HSE06-D3(BJ)//r²SCAN+rVV10 run on fluorinated rutile GeO2(110), with 5.6 terminal F and 5.6 bridging F per nm², etch step *GeF + *O + HF(g) + HF(g) → *GeF-F + *O-H + HF(g) (HF splitting its H-F bond over GeF and O, with a second HF as the proton's relay), 1.07 nm² cell (remark: not checked against measurements; other bonds change too; sensitive to the slab's thickness) finished: ΔE_rxn with reactants and products at infinite separation = 1.26 eV, relative energy of the adsorbed product state (separated reactants = 0) = 1.07 eV, desorption energy of the gas-phase product = 0.20 eV
optB88-vdW//rev-vdW-DF2 run on the reaction SiH3OCH(CH3)2* → CH3CH(CH3)O* + SiH3* on Si/Ti-terminated C54-TiSi2(131) (axes a < b < c) (remark: not checked against measurements) finished: ΔE of reaction with adsorbates at infinite separation = -0.78 eV
optB88-vdW//rev-vdW-DF2 run on reaction MoHCp2Cl* + H* → MoCp2Cl* + H2* on Mo(110) (remark: this method puts whole depositions too far uphill; an adsorbate's ring lies on the surface, and has nearly left its metal) finished: ΔE of reaction with adsorbates at infinite separation = 0.99 eV
rev-vdW-DF2 run on the reaction CH3N(CH3)CH2CH2NCH* → CH3N(CH3)CH2CH2N* + CH* on Al-terminated Ni2Al3(10-11) (remark: not checked against measurements) finished: ΔE of reaction with adsorbates at infinite separation = -1.42 eV
r²SCAN on r²SCAN+rVV10 geometries run on B- and P-doped silica glass with B:P:Si = 3:2:14 (simulated as Si28B6P4O75), reaction B-O + H2S → B-SH + H-O of one molecule with one B-O bond, single representative site, bond length 1.38 Å, bond angle 142° at the leaving O, nearest neighbors 3 O for the attacked B and 1 B and 1 P for the leaving O (remark: the same calculation in r2SCAN+rVV10 missed its lab check on reaction energies; the glass is a bond-switching model) finished: net reaction energy E_rxn (reference: molecule in vacuum and empty glass matrix, negative values favorable) = 1.18 eV
HSE06-D3(BJ)//r²SCAN+rVV10 run on (110) surface of germanium with every outermost atom terminated by a single hydrogen atom, etch step (*Ge)(*GeH)2Ge• + ClF3(g) → (*Ge)(*GeH)2GeF + ClF2(g) (the dangling bond taking F from ClF3), 1.36 nm² slab model (remark: not checked against measurements; a structure isn't fully relaxed; other bonds change too) finished: ΔE_rxn with reactants and products at infinite separation = -2.75 eV, desorption energy of the gas-phase product = 2.09 eV
RPBE//rev-vdW-DF2 run on the reaction Rh(CO)* → Rh* + CO* on Rh(100) (remark: this method puts whole depositions too far uphill) finished: ΔE of reaction with adsorbates at infinite separation = -0.18 eV
RPBE//rev-vdW-DF2 run on elementary step SiCl2OCH3* → SiClOCH3* + Cl* on the Si-terminated (210) surface of HfSi (cell with b < c < a) (remark: not checked against measurements) finished: ΔE of reaction with adsorbates at infinite separation = -0.11 eV
optB88-vdW//rev-vdW-DF2 run on Pt(111): cyclo[CH2CH2CH2CHCH]* → cyclo[CH2CH2CHCHCH]* + H* (remark: not checked against measurements) finished: ΔE of reaction with adsorbates at infinite separation = -0.06 eV
PBE0-D3(BJ) on r²SCAN+rVV10 geometries run on glassy phosphosilicate network of composition Si32P4O74 with 0.125 P atoms per Si, reaction P=O + HCl → P(Cl)-OH of one molecule with one P=O bond, search over bonds of this kind, lowest result (remark: the same calculation in r2SCAN+rVV10 missed its lab check on reaction energies; the glass is a bond-switching model) finished: net reaction energy E_rxn (reference: molecule in vacuum and empty glass matrix, negative values favorable) = 0.70 eV
rev-vdW-DF2 run on the reaction SiClCH3* → CH3* + SiCl* on Co/Si-terminated CoSi2(110) (remark: not checked against measurements) finished: ΔE of reaction with adsorbates at infinite separation = -0.17 eV
RPBE//rev-vdW-DF2 run on bond scission in SiBr3Cl* yielding SiBr2Cl* + Br* on hexagonal MoSi2(10-11) terminated by Si atoms (remark: not checked against measurements; the surface itself rearranges) finished: ΔE of reaction with adsorbates at infinite separation = -0.30 eV
rev-vdW-DF2//r²SCAN+rVV10 run on amorphous HfO2 with 6.7 OH per nm², etch step *Hf + *OH + HCl(g) → *Hf-Cl + H2O(g) (HCl turning OH into H2O), 1.19 nm² cell (remark: not checked against measurements; one patch of a glass that a learned potential made) finished: ΔE (separated reactants → separated products) = 0.48 eV, E_rxn at the best site found, isolated reactants to isolated products = -0.64 eV, reaction energy with products still adsorbed, relative to the separated reactants = -0.56 eV
r²SCAN on r²SCAN+rVV10 geometries run on glassy InGaZnO4, reaction Zn-O + HBr → Zn-Br + H-O of one molecule with one Zn-O bond, one 1.92 Å bond, chosen for its low-lying saddle point, between the attacked Zn (bonded to 4 O) and the leaving O (bonded to 2 Ga and 1 Zn, at 122° and 123° to the bond) (remark: the same calculation in r2SCAN+rVV10 missed its lab check on reaction energies; a learned potential made the glass; other bonds change too; the search is unsure in glasses with a metal; the molecule falls apart with no barrier; the attacked bond doesn't fully break; includes a lasting rearrangement of the glass) finished: net reaction energy E_rxn (reference: molecule in vacuum and empty glass matrix, negative values favorable) = 0.07 eV
RPBE//rev-vdW-DF2 run on EtCp* → cyclo[C(CH2CH2)CHCHCHCH]* + H* on Ir(100) (remark: not checked against measurements) finished: ΔE of reaction with adsorbates at infinite separation = -0.10 eV
rev-vdW-DF2 run on bond scission of adsorbed CH3C(CH2)(CH3)NH2 that gives CH3C(CH)(CH3)NH2* and H* on cobalt (0001) (remark: not checked against measurements) finished: ΔE of reaction with adsorbates at infinite separation = -0.27 eV
RPBE//rev-vdW-DF2 run on the reaction Ru(PhEt)(chd)* + O* → Ru(cyclo[CH2CHCHCHCHCH])(PhEt)* + OH* on Ru(10-11), PhEt: ethylbenzene, chd: 1,3-cyclohexadiene (remark: this method puts whole depositions too far uphill; an adsorbed state has a lower form, perhaps behind a barrier; an adsorbate's ring lies on the surface, and has nearly left its metal) finished: ΔE of reaction with adsorbates at infinite separation = -1.56 eV
RPBE//rev-vdW-DF2 run on reaction CO2* → CO* + O* on Al-terminated D023-ZrAl3(110) (remark: not checked against measurements) finished: ΔE of reaction with adsorbates at infinite separation = -1.13 eV
optB88-vdW//rev-vdW-DF2 run on reaction HfH(cyclo[CCHCHCHCH])Cp(NH)* → HfH(cyclo[CCHCHCHCH])(Cp)* + NH* on Hf/N-terminated HfN(100) (remark: this method puts whole depositions too far uphill) finished: ΔE of reaction with adsorbates at infinite separation = 1.57 eV
RPBE//r²SCAN+rVV10 run on hydroxylated rutile SnO2(110), with 4.7 terminal OH and 4.7 bridging OH per nm², reaction O-H* + Sn(iPr)(NMe2)3 → O-Sn(iPr)(NMe2)2* + HNMe2 (first ligand exchange), 1.29 nm² cell (remark: not checked against measurements; other bonds change too; sensitive to the slab's thickness) finished: energy of the separated products relative to the separated reactants = 0.00 eV, energy change from separated reactants to products still adsorbed on the surface = 0.30 eV, product desorption energy = -0.30 eV
rev-vdW-DF2 on r²SCAN+rVV10 geometries run on amorphous LaAlO3, reaction Al-O + H2S → Al-SH + H-O of one molecule with one Al-O bond, at one 1.8 Å bond picked for a low transition state and for a low product, with the attacked Al bonded to 4 O, and the leaving O to 1 Al and 2 La at angles of 105° and 107° to the bond (remark: the same calculation in r2SCAN+rVV10 missed its lab check on reaction energies; a learned potential made the glass; other bonds change too; the search is unsure in glasses with a metal; the molecule falls apart with no barrier; the attacked bond doesn't fully break; includes a lasting rearrangement of the glass) finished: net reaction energy E_rxn (reference: molecule in vacuum and empty glass matrix, negative values favorable) = 0.21 eV
rev-vdW-DF2 run on Si3H8* → SiH3SiH2SiH2* + H* over Si-terminated tetragonal WSi2(112) in the presence of 4.8 CH3 per nm², lateral cell area: 1.24 nm² (remark: not checked against measurements) finished: ΔE of reaction with adsorbates at infinite separation = -0.01 eV
RPBE//rev-vdW-DF2 run on elementary step Ru(CH3CH(CH2)CH3)Cl(CO)3* → RuCl(CO)3* + CH3CH(CH2)CH3* over Al–Ru-terminated RuAl(110) (remark: this method puts whole depositions too far uphill; a ligand is bound by another atom than usual) finished: ΔE of reaction with adsorbates at infinite separation = -0.03 eV
rev-vdW-DF2//r²SCAN+rVV10 run on (101) surface of α-cristobalite SiO2 with 4.9 Q³ silanols per nm², reaction Sn-O-H* + Ti(OMe)4 → Sn-O-Ti(OMe)3* + MeOH (next cycle's ligand exchange; following O-H* + SnCl4 → O-SnCl3* + HCl and then O-SnCl3* + H2O → O-SnCl2(OH)* + HCl and then O-SnCl2(OH)* + H2O → O-SnCl(OH)2* + HCl and then O-SnCl(OH)2* + H2O → O-Sn(OH)3* + HCl; the grafted Sn is bonded to one O and one OH of the surface), lateral cell size 1.63 nm² (remark: not checked against measurements; other bonds change too; the starting surface has a lower form) finished: reaction energy with reactants and products at infinite separation = -0.32 eV, relative energy of the adsorbed product state before desorption (separated reactants = 0) = -1.31 eV, gaseous product desorption energy = 0.99 eV